Computed values

Np2BaCs2O7 (I4/mmm) by r2SCAN+U → abs(m_spin) on Np (SOC) 1.63 μB
PuPt (Cmcm) by r2SCAN → abs(m_spin) on Pu (SOC) 4.67 μB
BiMnRuO6 (P42nm) by r2SCAN+U → abs(m_spin) on Mn (SOC) 3.36 μB, abs(m_spin) on Ru (SOC) 1.09 μB, total spin magnetic moment with spin-orbit coupling 1.97 μB per formula unit
W2CuEuO8 (P-1) by r2SCAN+U → abs(m_spin) on Eu (SOC) 6.18 μB, abs(m_spin) on Cu (SOC) 0.25 μB, total spin magnetic moment with spin-orbit coupling 5.98 μB per formula unit
K3NaPa2Se6 (C2/m) by r2SCAN+rVV10 → abs(m_spin) on Pa (SOC) 0.86 μB
PuLiRb2I5 (Cmc21) by r2SCAN+U → abs(m_spin) on Pu (SOC) 5.50 μB, total spin magnetic moment with spin-orbit coupling 5.86 μB per formula unit
CsPu(SO4)2 (R-3) by r2SCAN+U → abs(m_spin) on Pu (SOC) 4.31 μB, total spin magnetic moment with spin-orbit coupling 4.86 μB per formula unit
CsPbCoCl5 (C2/c) by r2SCAN+U+rVV10 → abs(m_spin) on Co (SOC) 2.60 μB
Hg2CeCsBr8 (P-1) by r2SCAN+rVV10 → abs(m_spin) on Ce (SOC) 1.00 μB, total spin magnetic moment with spin-orbit coupling 0.99 μB per formula unit
Al5Cr2Hf (I4/mmm) by r2SCAN → abs(m_spin) on Cr (SOC) 3.02 μB
TlPuO5As (C2/c) by r2SCAN+U → abs(m_spin) on Pu (SOC) 3.32 μB, total spin magnetic moment with spin-orbit coupling 3.85 μB per formula unit
Pa2LiRb2Se6 (C2/m) by r2SCAN+rVV10 → abs(m_spin) on Pa (SOC) 0.41 μB, total spin magnetic moment with spin-orbit coupling 0.89 μB per formula unit